Computed values

| Formula | Case | Method | Remark | Bader charge of the molecule [e] | Share of the free molecule's spin that stays on it | Bond length in the molecule [Å] | Largest displacement of an atom of the glass [Å] | Strain energy of the glass [eV] |
|---|---|---|---|---|---|---|---|---|
| organosilicate glass (SiCOH) with one methyl group to three Si (modelled as Si30C10O55H30) | one NO molecule, at one cell's bottleneck, centred 1.45 Å from the nearest atom of the undisturbed glass, closest contact N to H 2.37 Å, at the transition state | r2SCAN+rVV10 | the glass is a bond-switching model; the search can miss sites where the gas takes an electron or reacts | -0.03 | 0.97 | 1.166 | 1.09 | 0.41 |